According to HSE06, LiSbS(010) (P2_1/m) (film 15.2 angstroms in thickness) has a calculated band gap of 0.00 eV.

At the r2SCAN level, InNiCoHf (F-43m) (remark: doubtful; without LO-TO splitting) shows an ω_max(Γ) of 205 cm-1.

According to HSE06, the (110) surface of AuNiSb (F-43m) (8.5 Å film) has a density of states within about 0.2 eV of the Fermi energy of 0.387 states/eV per atom.

According to r2SCAN+rVV10+SOC, a neutral Pt vacancy defect (next to 11 Pt and 1 Sb) in Pt8Sb (I4/mmm) (supercell of 27 atoms, under antimony-rich conditions) (remark: doubtful: it includes the strain energy of another functional's geometry) has a defect formation enthalpy ΔH_f of 0.98 eV.

At the vdW-DF-cx level, a Ti dopant on a Mo site (site 2 of 3) in Mo6VNb (P4/mmm) (1 out of 24) (remark: doubtful: it includes the strain energy of another functional's geometry) shows a substitutional energy of -0.30 eV.

According to r2SCAN, CuCo4Sc5(110) (P4/mmm) (film 8.7 angstroms in thickness) has an E_vac − E_F of 3.86 eV.

According to HSE06+D3(BJ), Zn substituting for As in AsSBr (P21/m) (1 in 8) (remark: doubtful: it includes the strain energy of another functional's geometry) has a substitutional energy of -0.67 eV.

According to MGGAC, ZrSnBr6 (C2/m) (remark: doubtful) has an orientationally averaged effective hole mass (harmonic average) of 0.453 m_e.

According to PBEsol, SrBaPBr (R3m) has a V/N of 33.3 Å³/atom.

At the SG4 level, Cu4Mg2Ca(100) (I4/mmm) (film 16.4 angstroms in thickness) shows an E_vac − E_F of 3.98 eV.

According to HISS, a film with its surfaces parallel to the (100) planes of GaPtCoTi (about 10 Å thick, with indium in place of the outermost gallium) has a density of states within about 0.2 eV of the Fermi energy of 0.451 states/eV per atom.

At the optB86b-vdW level, Al3Au2NiZrSc2 (Amm2) (remark: doubtful: it includes the strain energy of another functional's geometry) shows a formation enthalpy of -0.74 eV/atom.